La5Sn3Cl (P63/mcm), neutral N interstitial, 36-atom cell, from the pure elements by PBEsol => ΔE<sub>f</sub> -1.18 eV
AuLaOS (Cmme), neutral Ar in an interstitial position, 32-atom cell, from the pure elements by HSE06 (remark: doubtful: it includes the strain energy of another functional's geometry) => ΔE<sub>f</sub> 4.27 eV
MgGa3 (Pm-3m), neutral Mg vacancy, 32-atom cell, Ga-rich by MACE-MPA-0 (machine-learned potential) => ΔE<sub>f</sub> 0.13 eV
OPScSr (Pmc2<sub>1</sub>), neutral interstitial O, 32-atom cell, from the pure elements by r²SCAN => ΔE<sub>f</sub> -2.67 eV